Simulation summary

Ta3Ru [Fm-3m] | r²SCAN | electron-phonon coupling constant λ 0.267 | mean free path of electrons at room temperature 12.15 nm
RuAl2 [Fddd], +1.5% uniaxial strain along [010] | HISS | computed direct band gap 1.890 eV | E_strained − E_unstrained 3.114 meV per atom | tension-positive uniaxial stress 4.864 GPa
LaNiRuGe2 [I-4m2] | HSE12s | volume 17.9 Å3/atom
tetragonal intermetallic MgSc3FeCo [I4/mmm, no. 139] | HISS (remark: doubtful: the cells may be in different spin or electronic states, so their differences needn't come from the stated change) | electronic density of states near the Fermi level (within about 0.4 eV) 0.149 states/eV per atom | ω_max(Γ) of the simulation cell 340.6 1/cm
Cd2HgZn3S6 [P3m1], +2% biaxial strain in the (10-10) plane | Stillinger-Weber (force field) | E_strained − E_unstrained 7.252 meV per atom | mean in-plane stress σ∥ (positive = tensile) 2.493 GPa
monoclinic Ge3S5Se [Cm, no. 8], biaxially strained by +2% in the (001) plane | r2SCAN+rVV10 | d_max from Se to its first coordination shell 2.532 Å | (001) out-of-plane strain -1.394 %
tetragonal barium calcium selenide (BaCa3Se4) [P4/mmm, no. 123], under an applied pressure of 8 GPa | SG4 | computed band-gap energy 1.33 eV
monoclinic AlLaSeS [Pm, no. 6] | mTASK | conduction-band effective mass 0.50 m0
trigonal Al2GaPSb2 [P3m1, no. 156], biaxially strained by +1.2% in the (0001) plane | PET-OMAD-S (machine-learned potential) | E_strained − E_unstrained 2.626 meV per atom | mean in-plane stress σ∥ (positive = tensile) 1.324 GPa
hexagonal KHIBr [P6_3mc, no. 186] | GGA-PBEsol | volume 40.3 Å3/atom
hexagonal intermetallic MoRh [P-6m2, no. 187] | OFR2 | volume 14.4 Å3/atom
CdPbF6 [R-3] | DD-RSH-CAM | computed band-gap energy 7.53 eV
cubic intermetallic Nb6RhAu [Pm-3, no. 200] | GGA-PBEsol | volume 16.9 Å3/atom
tetragonal intermetallic MgAg2Cu [I4/mmm, no. 139], biaxially strained by -2.4% in the (110) plane | r²SCAN | (110) out-of-plane strain 2.540 %
NiAg3 [P4/mmm] | WC | E_form 0.14 eV/atom
orthorhombic intermetallic TaCuAl [Imma, no. 74] | EAM (force field) (remark: doubtful: it relaxed to a cell whose proportions differ from the given one's by over 8%) | volume 15.2 Å3/atom
rhombohedral silver titanium fluoride (Ag3TiF7) [R3m, no. 160], +2% strain along [11-20], no Poisson relaxation | r²SCAN | low-frequency dielectric constant 9.7
orthorhombic tungsten vanadium silicide (W2VSi6) [Fmmm, no. 69] | r²SCAN | electronic density of states near the Fermi level (within about 0.2 eV) 0.296 states/eV per atom
trigonal Ti2Si3C5 [P3m1, no. 156] | HSE | computed band-gap energy 1.95 eV
cubic calcium scandium oxide (CaSc2O4) [Fd-3m, no. 227] | r2SCAN+D3(BJ) | conduction-band effective mass 0.87 m0
orthorhombic MgPb2SSe2 [Imm2, no. 44] | SevenNet-l3i5 (machine-learned potential) | isotropic shear modulus μ (Hill approximation) 17.09 GPa | Hill Young's modulus EH 46.33 GPa | polycrystalline Poisson's ratio ν (Hill average) 0.355 | polycrystalline P-wave velocity 3.372 km/s | transverse acoustic velocity vT in polycrystalline form 1.598 km/s | Debye temperature from elastic constants 180.7 K
NbTiSi2 [Pmn21] | r²SCAN | volume 15.0 Å3/atom
trigonal yttrium scandium indium nitride (YSc3In2N6) [P3m1, no. 156], biaxially strained by +3% in the (10-10) plane | r²SCAN | computed band-gap energy 0.77 eV
tetragonal beryllium silver tin telluride (BeAg2SnTe4) [I-4, no. 82] | r²SCAN | conduction-band effective mass 0.23 m0